DFT results

| Compound | Space group | System | Functional | Shear modulus [GPa] | Young's modulus [GPa] | observed |
|---|---|---|---|---|---|---|
| MgNiSn | F-43m, No. 216 | - | r²SCAN | 42 | 109 | - |
| YAuZn | Imm2, No. 44 | - | r²SCAN | 23 | 64 | - |
| Na₂CuAu₃ | R-3m, No. 166 | - | r²SCAN | 34 | 89 | - |
| Ni₆BeSi₂ | P-62m, No. 189 | no spin | r²SCAN | 83 | 221 | - |
| Gd₂Pd₂Tl | P4/mbm, No. 127 | - | r²SCAN | 34 | 91 | - |
| zircon-type ScPO₄ | - | - | r²SCAN | 88 | 226 | - |
| UNF₂ | Cmcm, No. 63 | - | r2SCAN+rVV10 | 52 | 132 | - |
| CdInCl3 | Pnma | - | r2SCAN+rVV10 | 11 | 29 | - |
| SmRu₂SiC | Cmcm, No. 63 | - | GGA-PBE | 79 | 208 | - |
| Pt₇Sb | Fm-3m, No. 225 | - | r²SCAN | 33 | 95 | - |
| CoAlO₃ | R3c, No. 161 | - | r²SCAN | 166 | 411 | - |
| IrSn | P213 | - | r²SCAN | 47 | 131 | - |
| GdWRu₂ | Fm-3m, No. 225 | - | r²SCAN | 36 | 103 | - |
| AlB2-type HfB₂ | - | - | r²SCAN | 252 | 570 | shear modulus = 228 GPa, Young's modulus = 500 GPa (298 K) |
| ramsdellite TiO₂ | - | no spin | r2SCAN+U | 59.4 | 146 | TiO2 (phase not stated): Young's modulus = 290 GPa (ceramic); TiO2 (rutile, P42/mnm): shear modulus = 113.1 GPa |
| β-MoSi2 | P6222 | - | r²SCAN | 164.9 | 397 | MoSi2 (I4/mmm): Young's modulus = 421 GPa (ceramic); MoSi2 (tetragonal, I4/mmm): shear modulus = 162.9 GPa (298 K, about 95% dense, 5.966 g/cc) |
| CrB₃P₅ | P3m1, No. 156 | - | r²SCAN | 140 | 326 | - |
| CsPSO₆ | P2₁/m, No. 11 | - | r2SCAN+rVV10 | 25.9 | 64.5 | - |
| K₂Al₂As₂O₇ | P-3m1, No. 164 | - | r2SCAN+rVV10 | 30 | 78 | - |
| Eu₂ScSbO₆ | C2/m, No. 12 | - | r²SCAN | 76 | 198 | - |
| Ruddlesden–Popper Sr3V2O7 | I4/mmm | - | r²SCAN | 87 | 221 | - |
| Y2RhPd | Fm-3m | - | r²SCAN | 34 | 93 | - |
| BaLaTi₂O₆ | Fm-3m, No. 225 | - | r2SCAN+U | 98.6 | 252 | - |
| Zr2TiNS2 | P63/mmc | - | r²SCAN | 109 | 269 | - |